Calculated properties

| Compound | Space group | Case | Method | Remark | Conduction-band effective mass [mₑ] |
|---|---|---|---|---|---|
| GaAl2B2P4N | #44 | - | TM | - | 0.34 |
| B4PAs2Sb | #8 | - | TPSS | doubtful | 0.29 |
| BaZn2SiGeO7 | #11 | - | r2SCAN | - | 0.41 |
| CaAgTeI | #12 | - | rev-vdW-DF2 | - | 0.25 |
| W4MoS6Te4 | #8 | - | r2SCAN+D3(BJ)-ATM | - | 0.85 |
| In3Ga3S2Te4 | #8 | freestanding sheet, layer count 1 | LDA | - | 0.31 |
| AgZnAsO4 | #82 | - | r2SCAN+rVV10 | - | 0.35 |
| Cs2SnBr4I2 | #139 | - | rSCAN | - | 0.41 |